DFT results

When an In atom (bonded to 5 O; 2.76 Å from the defect) at interstitial H (charge +1; as a hydroxyl; nearest metals In at 2.8 Å, Zn at 2.9 Å, In at 3.0 Å, Zn at 3.0 Å and In at 3.1 Å) in low-density non-crystalline InGaZnO₄ (mass density 5.24 g/cm³) is calculated with r2SCAN (remark: such values missed their lab check, which had only other elements; a learned potential made the glass; includes a lasting rearrangement of the glass), the C_Q(¹¹⁵In) is 183 MHz and the electric-field-gradient (EFG) asymmetry η is 0.76.